DFT results

SrGe2 in P-3m1, r2SCAN structure / LAK / mean Fermi velocity 5.62 ×10⁵ m/s
amorphous HfO2 with 6.7 OH per nm², after replacing 3.3 OH per nm² by Cl, removal of one surface atom as HfCl4(g), 1.20 nm² cell / RPBE//r²SCAN+rVV10 (remark: not checked against measurements; a rebuilt layer, which a real surface needn't reach; an upper bound; one patch of a glass that a learned potential made) / removal energy (at the easiest site found, with any ligands taken from the surface) 4.83 eV
3C-silicon carbide, La atom occupying a C lattice site (La_C) / r²SCAN with HSE06 band edges (remark: this method missed its lab check) / lowest stable charge 0.00 e
δ-ZnCl2(100) surface, reaction Zn* + 2 Cl* + H(Me2amd)(g) → Zn vacancy + ZnCl(Me2amd)(g) + HCl(g) (Me2amd = N,N'-dimethylacetamidinate) at a top Zn atom (originally bonded to 4 Cl), 1.82 nm^2 surface supercell / r²SCAN+rVV10 (remark: this method missed its lab check on which materials etch) / overall reaction energy per atom removed 3.06 eV
romarchite (tin monoxide), Gd atom occupying a Sn lattice site (Gd_Sn) / r²SCAN+rVV10 with HSE06 band edges (remark: a further charge may be stable; this method missed its lab check) / highest stable charge 1 e / lowest stable charge 0.00 e
amorphous Si3N4 with 4.3 NH2 and 4.3 NH per 100 Å² of surface, MoF6 adsorbed on a full inhibitor layer of acetic acid (bound by AcOH + NH2* → C2H3O2* + NH3; 4.3 per nm²), 1.16 nm² slab cell, gas phase at 10 Pa / transition-state theory on rev-vdW-DF2//r²SCAN+rVV10 (remark: not checked against measurements; one patch of a glass that a learned potential made; the slab has a lower form; with estimated vibrations) / log10 of the equilibrium fractional coverage by the intact molecule, ignoring reactions (400 °C) -8.9
single Sn adatom on suspended graphene containing a triple vacancy / HSE06+rVV10 on r²SCAN+rVV10 geometries (remark: not checked against measurements; leaving the opening costs more) / barrier to pass through the sheet from where it lands 0.61 eV
adsorbed OH on tetragonal MoSi2(112) (Si termination, 7.3 O/nm² preadsorbed), cell cross-section 1.24 nm^2 / RPBE//rev-vdW-DF2 (remark: the same calculation in rev-vdW-DF2 missed its lab check on clean surfaces; the surface itself rearranges; the layer rearranges into a lower form than its reference; the layer has a lower arrangement that the search missed; may include a further rebuilding of the surface) / formation energy (against H2O(g) and H2(g)) -1.23 eV / change in adsorption energy from the clean surface (positive if weaker) -0.14 eV
gas-phase dissociative electron attachment e⁻ + SbH2Et → SbH2 + C2H5⁻ / r²SCAN-D4//ωB97X-D3(BJ) (remark: not checked against measurements) / thermochemical threshold energy at 0 K 2.46 eV
dehydrated surface of amorphous SiO2 bearing strained, exposed Si centers and 1.4 free OH groups per square nanometer, reaction Ge2H6 → GeH3* + GeH3* (opening one of the surface's Si-O bonds), 1.45 nm² slab cell, gas phase at 10 Pa / transition-state theory on HSE06-D3(BJ)//r²SCAN+rVV10 (remark: r2SCAN+rVV10 missed its lab check on sticking probabilities; one patch of a glass that a learned potential made; the slab has a lower form; with estimated vibrations) / log10 of the rate constant of the reaction from the adsorbed state in s⁻¹ (250 °C) -2.3
amorphous InGaZnO_x (In/Ga/Zn molar ratio 3/1/1), O atom (neighbours Ga at 1.95 Å (which has 5 O), Zn at 2.00 Å (4 O), In at 2.10 Å (5 O), In at 2.35 Å (6 O)), melt-quench model no. 2, without defects / HSE06 ΔSCF on r²SCAN geometries (remark: not checked against measurements; a learned potential made the glass) / core-level O 1s binding-energy shift (relative to its element's mean in the defect-free film) 0.40 eV
CH3CO* → CH3C* + O* on Ru/Si-terminated RuSi(110) with the CsCl structure / optB88-vdW//rev-vdW-DF2 (remark: not checked against measurements) / reaction energy (each species adsorbed separately) -0.23 eV
reaction Ru(EtCp)(dmpd)* + O* → Ru(CH3C(CH2)CHC(CH2)CH2)(EtCp)* + OH* on Ru(10-15), dmpd: 2,4-dimethylpentadienyl / r²SCAN+rVV10//rev-vdW-DF2 (remark: the same calculation in rev-vdW-DF2 missed its lab check; the barrier may be too low, as DFT didn't follow the whole path; the barrier may be far too high, as the path may not begin at the reactant's lowest pose) / activation barrier from the separately adsorbed reactants 2.26 eV
amorphous InGaZnO_x (In/Ga/Zn molar ratio 2/1/1), O atom (bonded to 4 In; 3.42 Å from the defect) at an O vacancy (charge 0; the missing O was bonded to 3 In and 1 Ga; nearest metals In at 1.8 Å, Ga at 1.9 Å, In at 2.6 Å, In at 3.4 Å and In at 3.6 Å) / r²SCAN (remark: not checked against measurements; a learned potential made the glass; with the core hole its sign may differ) / initial-state O 1s binding-energy shift (relative to its element's mean in the defect-free film) -0.08 eV / initial-state O 1s binding-energy shift (relative to the same atom without the defect) -0.02 eV
the gas-phase dissociative electron attachment e⁻ + SnMe(OH)2 → SnMe(OH) + OH⁻ / B2GP-PLYP-D3(BJ)//ωB97X-D3(BJ) (remark: not checked against measurements) / thermochemical threshold energy at 0 K 0.63 eV
melt-quenched amorphous InGaZnO4 (quench rate 270 K/ps), O atom (bonded to 2 Ga and 1 Zn; to 2 Ga and 2 Zn without the defect; 2.37 Å from the defect) at an O vacancy (charge +2; the missing O was bonded to 2 Ga and 1 Zn; nearest metals Ga at 2.1 Å, Ga at 2.7 Å, Zn at 2.7 Å, Ga at 3.4 Å and Zn at 3.9 Å) / r²SCAN (remark: not checked against measurements; a learned potential made the glass; without the cell's charged background, about 0.2 eV higher per unit of positive charge; with the core hole its sign may differ) / initial-state O 1s binding-energy shift (relative to its element's mean in the defect-free film) 0.12 eV / initial-state O 1s binding-energy shift (relative to the same atom without the defect) 0.27 eV